{"compound": "Pt4Cu2Al9", "space_group": "P-1", "method": "TM", "density of states N(E) averaged over approximately E_F ± 0.4 eV [states/eV per atom]": 0.219}
{"compound": "TaIrCo4", "space_group": "F-43m", "system": "neutral vacancy on the tantalum sublattice, 24-site supercell", "method": "HSE", "remark": "doubtful: the run may have ended in a false, metastable or unconverged electronic or spin state", "density of states N(E) averaged over approximately E_F ± 0.4 eV [states/eV per atom]": 0.430, "spin polarization near E_F [%]": -32.41, "net spin magnetic moment per cell [Bohr magnetons]": 33.92}
{"compound": "Ca2PtAuN", "space_group": "P4/mmm", "method": "GGA-PBEsol", "density of states N(E) averaged over approximately E_F ± 0.4 eV [states/eV per atom]": 0.419}
{"compound": "V3C2", "space_group": "R-3c", "method": "rVV10", "density of states N(E) averaged over approximately E_F ± 0.4 eV [states/eV per atom]": 0.585}
{"compound": "In3Se4", "space_group": "R-3m", "system": "substitutional antimony impurity at the indium site (6-fold site), sublattice concentration 1/12", "method": "rVV10", "density of states N(E) averaged over approximately E_F ± 0.4 eV [states/eV per atom]": 0.280}
{"compound": "YRhAu2", "space_group": "I-4m2", "system": "neutral Y-on-Au antisite (site 2 of 2), 32-atom cell", "method": "HISS", "density of states N(E) averaged over approximately E_F ± 0.4 eV [states/eV per atom]": 0.293}
{"compound": "PtPd3Ni4Si8", "space_group": "Pm", "system": "Co substituting for Ni (10-fold site), 1 in 8", "method": "BEEF-vdW", "density of states N(E) averaged over approximately E_F ± 0.4 eV [states/eV per atom]": 0.279}
{"compound": "Co5Rh2Ni", "space_group": "Cm", "method": "GGA-PBEsol", "density of states N(E) averaged over approximately E_F ± 0.4 eV [states/eV per atom]": 1.287, "spin polarization near E_F [%]": -36.56, "maximum local spin moment [Bohr magnetons]": 1.803}
{"compound": "Sr6Ag6Zn15Ga", "space_group": "P1", "method": "OFR2", "density of states N(E) averaged over approximately E_F ± 0.4 eV [states/eV per atom]": 0.455}
{"compound": "La6P5S", "space_group": "C2/m", "system": "neutral vacancy on the phosphorus sublattice (site 2 of 3), 36-site supercell", "method": "GGA-PBEsol", "density of states N(E) averaged over approximately E_F ± 0.4 eV [states/eV per atom]": 0.347}
{"compound": "Au2InGa2", "space_group": "P6_3/mmc", "method": "GGA-PBEsol", "density of states N(E) averaged over approximately E_F ± 0.4 eV [states/eV per atom]": 0.320}
{"compound": "Zr2NbAu", "space_group": "P4/mmm", "system": "neutral gold-on-niobium antisite defect, 32-site supercell", "method": "HSE", "density of states N(E) averaged over approximately E_F ± 0.4 eV [states/eV per atom]": 0.825}